Computed values

MgCd₂ZnSe₄ (P3m1, trigonal) by GGA-PBEsol → D_calc 4.982 g cm⁻³, average nearest-neighbor distance 2.543 Å, lattice parameter a 4.195 Å, c 13.79 Å, average distance from the Se site to its 4 nearest neighbors 2.576 Å
Y2O3 (R3m) by GGA-PBEsol → lowest zone-center optical phonon frequency (negative if imaginary) 105.5 1/cm
ordered ZnSe₀.₂₅Te₀.₇₅ (R3m, rhombohedral) by PET-MAD-S 1.6+D3(BJ) (machine-learned potential) (remark: without LO-TO splitting) → highest-frequency Γ mode without LO–TO splitting 223 1/cm
SnCdSe2, sheet, +0.75% uniaxial strain along a shortest lattice vector by HSE06@PBE → calculated Eg^dir 2.307 eV